{"formula": "H-covered Si(001)-2×1", "case": "reaction SiH4(g) + H* → SiH3* + H2(g) (exchange with a surface group; the molecule's Si atom gives one of its own H atoms to the leaving group, and takes the surface's) at a surface Si atom, 2.36 nm² cell", "xc": "ωB97M-V//r2SCAN+rVV10", "remark": "not checked against measurements", "energy barrier measured from the adsorbed state [eV]": 2.57, "E_TS − E(separated reactants) [eV]": 2.31, "reverse barrier from the adsorbed products [eV]": 2.45, "overall activation energy, largest rise from any state to a later one, with desorption included [eV]": 2.57}
{"formula": "silanol-terminated alpha-cristobalite SiO2 (101) surface, 4.9 OH nm⁻², all single silanols", "case": "etch step (*O)3Si(OH) + COF2(g) → (*O)3SiF + COF(OH)(g) (COF2 replacing OH), 1.63 nm^2 surface supercell", "xc": "RPBE//r2SCAN+rVV10", "remark": "r2SCAN+rVV10 missed its lab check on barriers", "energy barrier from the adsorbed state [eV]": 1.44, "E_TS − E_separated reactants [eV]": 1.42, "reverse barrier from the adsorbed products [eV]": 2.38}
{"formula": "Cl/Si(001)-(2×1)", "case": "reaction SiH4(g) + Cl* → H* + SiH3Cl(g) (exchange with a surface group; the two bonds swap partners) at a surface Ge atom next to Ge, periodic surface cell, 2.36 nm²", "xc": "HSE06-D3(BJ)//r2SCAN+rVV10", "remark": "not checked against measurements; a higher saddle may lie on the way; other bonds change too; the saddle covers only a later part of the step", "energy barrier measured from the adsorbed state [eV]": 1.35, "E_TS − E(separated reactants) [eV]": 1.17, "reverse barrier from the adsorbed products [eV]": 1.37}
{"formula": "non-crystalline Al2O3 with 7.2 surface OH groups per square nanometer", "case": "reaction AsH3 → AsH2* + H*, simulation cell cross-section 1.11 nm²", "xc": "r2SCAN+rVV10", "remark": "this method missed its lab check on barriers; one patch of a glass that a learned potential made; the slab has a lower form", "reaction barrier from the adsorbed state [eV]": 2.05, "energy of the transition state with respect to the separated reactants [eV]": 1.64}
{"formula": "Ge(110), with one H on each top Ge atom", "case": "etch step (*Ge)(*GeH)2GeH + H2O(g) → (*Ge)(*GeH)GeH(OH) + *GeH2 (H2O breaking the Ge-Ge chain bond), 1.36 nm² cell", "xc": "HSE06-D3(BJ)//r2SCAN+rVV10 with a ωB97M-V cluster correction", "remark": "r2SCAN+rVV10 missed its lab check on barriers", "activation energy E_a with respect to the adsorbed reactant state [eV]": 2.00, "energy of the transition state with respect to the infinitely separated reactants [eV]": 1.87, "reverse barrier [eV]": 0.95, "overall activation energy (maximum energy increase from any state to any subsequent state) [eV]": 2.00}
{"formula": "bare TiN(100) surface", "case": "reaction HfCl4 → HfCl3* + Cl*, simulation cell cross-section 1.16 nm²", "xc": "r2SCAN+rVV10", "remark": "this method missed its lab check on barriers", "reaction barrier from the adsorbed state [eV]": 1.63, "energy of the transition state with respect to the separated reactants [eV]": -2.05}
{"formula": "amorphous Si3N4 with 4.3 NH2 and 4.3 NH per nm²", "case": "reaction N-H* + butanal → N-(butanal·H)*, 1.16 nm² cell", "xc": "optB88-vdW//r2SCAN+rVV10", "remark": "r2SCAN+rVV10 missed its lab check on barriers; its edge-sharing tetrahedra may be unusually reactive; one patch of a glass that a learned potential made; the slab has a lower form", "reaction barrier from the adsorbed state [eV]": 0.74, "energy of the transition state with respect to the separated reactants [eV]": -0.06}
{"formula": "bare a-HfO2", "case": "etch step *Hf + *OH + HF(g) → *Hf-F + H2O(g) (HF turning OH into H2O; once the site has reacted with 1 HF), 1.19 nm^2 surface supercell", "xc": "ωB97M-V//r2SCAN+rVV10", "remark": "not checked against measurements; one patch of a glass that a learned potential made", "energy barrier from the adsorbed state [eV]": 0.27, "E_TS − E_separated reactants [eV]": -0.21, "reverse barrier from the adsorbed products [eV]": 0.24, "overall energy barrier, desorption included (largest energy rise from any state to any later state) [eV]": 0.40}
{"formula": "adsorbate-free Ti(0001)", "case": "etch step XeF2(g) → F (on 3 Ti) + XeF (on 3 Ti) (XeF2 breaking its Xe-F bond), 1.19 nm^2 surface supercell", "xc": "r2SCAN+rVV10", "remark": "not checked against measurements; no saddle was found; r2SCAN+rVV10's magnetism here may be an artefact", "barrier height measured from the initial state of the reaction path [eV]": 0.00}